Calculations on the gas-phase reaction Bi(iPr)Cl2 → BiCl2 + iPr with ωB97M-V//PBE0-D3(BJ) (remark: not checked against measurements) yield a bond dissociation enthalpy at 298 K of 188.6 kJ/mol, a Gibbs energy of reaction at 298 K and 1 bar of 133 kJ/mol, a Gibbs energy of reaction at 500 K and 1 bar of 94 kJ/mol and a Gibbs energy of reaction at 700 K and 1 bar of 56 kJ/mol.
With PBE0-D3(BJ), we obtain for the gas-phase reaction GeH2Et2 → GeH2Et + Et a bond dissociation enthalpy at 298 K of 302.7 kJ/mol and a reaction entropy at 298 K and 1 bar of 197 J/(mol K).
With ωB97M(2)//PBE0-D3(BJ), we obtain for the gas-phase reaction TeMeCl → TeCl + Me (remark: spin-orbit coupling is treated only roughly) a bond dissociation enthalpy at 298 K of 226.2 kJ/mol.
Calculations on the gas-phase reaction BiCl2(OEt) → BiCl2 + OEt with r²SCAN-D4//PBE0-D3(BJ) (remark: not checked against measurements) yield a bond dissociation enthalpy at 298 K of 240.0 kJ/mol.
With ωB97M-V//PBE0-D3(BJ), we obtain for the gas-phase reaction CaCl2 → CaCl + Cl (remark: not checked against measurements) a bond dissociation enthalpy at 298 K of 491.7 kJ/mol, a Gibbs energy of reaction at 298 K and 1 bar of 457 kJ/mol, a Gibbs energy of reaction at 500 K and 1 bar of 431 kJ/mol and a Gibbs energy of reaction at 700 K and 1 bar of 405 kJ/mol.
Calculations on the gas-phase reaction AuMe(CO) → AuMe + CO with ωB97M-V//PBE0-D3(BJ) (remark: this method missed its lab check) yield a bond dissociation enthalpy at 298 K of 134.8 kJ/mol, a Gibbs energy of reaction at 298 K and 1 bar of 92 kJ/mol, a Gibbs energy of reaction at 500 K and 1 bar of 61 kJ/mol and a Gibbs energy of reaction at 700 K and 1 bar of 32 kJ/mol.
Calculations on the gas-phase reaction LuF3 → LuF2 + F with ωB97M(2)//PBE0-D3(BJ) (remark: not checked against measurements) yield a bond dissociation enthalpy at 298 K of 608.7 kJ/mol.
Calculations on the gas-phase reaction SiCl2(OiPr)2 → SiCl(OiPr)2 + Cl with PBE0-D3(BJ) yield a bond dissociation enthalpy at 298 K of 474.3 kJ/mol and a reaction entropy at 298 K and 1 bar of 156 J/(mol K).
Calculations on the gas-phase reaction Zr(NiPr2)(OMe)3 → Zr(OMe)3 + NiPr2 with ωB97M(2)//PBE0-D3(BJ) (remark: not checked against measurements) yield a bond dissociation enthalpy at 298 K of 356.6 kJ/mol.
With CCSD(T)//PBE0-D3(BJ), we obtain for the gas-phase reaction SbH2(vinyl) → SbH2 + vinyl (remark: not checked against measurements) a bond dissociation enthalpy at 298 K of 269.9 kJ/mol.
With ωB97M-V//PBE0-D3(BJ), we obtain for the gas-phase reaction Si3H8 → SiH(SiH3)2 + H a bond dissociation enthalpy at 298 K of 363.5 kJ/mol, a Gibbs energy of reaction at 298 K and 1 bar of 326 kJ/mol, a Gibbs energy of reaction at 500 K and 1 bar of 301 kJ/mol and a Gibbs energy of reaction at 700 K and 1 bar of 275 kJ/mol.
Calculations on the gas-phase reaction V(NtBu)I3 → V(NtBu)I2 + I with r²SCAN-D4//PBE0-D3(BJ) yield a bond dissociation enthalpy at 298 K of 234.8 kJ/mol.
With ωB97M-V//PBE0-D3(BJ), we obtain for the gas-phase reaction Co(SiCl3)(CO)4 → Co(CO)4 + SiCl3 (remark: not checked against measurements) a bond dissociation enthalpy at 298 K of 248.2 kJ/mol, a Gibbs energy of reaction at 298 K and 1 bar of 186 kJ/mol, a Gibbs energy of reaction at 500 K and 1 bar of 142 kJ/mol and a Gibbs energy of reaction at 700 K and 1 bar of 98 kJ/mol.
With CCSD(T)//PBE0-D3(BJ), we obtain for the gas-phase reaction ZrF → Zr + F (remark: not checked against measurements; a ground state's spin is unsure; spin-orbit coupling is treated only roughly) a bond dissociation enthalpy at 298 K of 616.4 kJ/mol.
Calculations on the gas-phase reaction GaH2(SMe) → GaH2 + SMe with ωB97M(2)//PBE0-D3(BJ) (remark: not checked against measurements) yield a bond dissociation enthalpy at 298 K of 349.8 kJ/mol.
With PBE0-D3(BJ), we obtain for the gas-phase reaction MoO2F2 → MoOF2 + O (remark: not checked against measurements) a bond dissociation enthalpy at 298 K of 600.0 kJ/mol and a reaction entropy at 298 K and 1 bar of 161 J/(mol K).